a dielectric-dependent hybrid with spin–orbit coupling predicts that a PbTi0.75Sn0.25O3/potassium tantalate heterostructure, (001) orientation, at the in-plane lattice constant of SrTiO3 has a valence band discontinuity ΔEv (positive if higher in PbTi0.75Sn0.25O3) of 1.169 eV, a calculated bandgap of PbTi0.75Sn0.25O3 of 2.545 eV and a calculated bandgap of KTaO3 of 3.854 eV.

a dielectric-dependent hybrid with spin–orbit coupling gives an Y0.5La0.5InO3/lanthanum indate heterostructure, (001) orientation, at the in-plane lattice constant of LaInO3 a valence band discontinuity ΔEv (positive if higher in Y0.5La0.5InO3) of -0.081 eV, a calculated bandgap of Y0.5La0.5InO3 of 4.668 eV and a calculated bandgap of LaInO3 of 4.780 eV.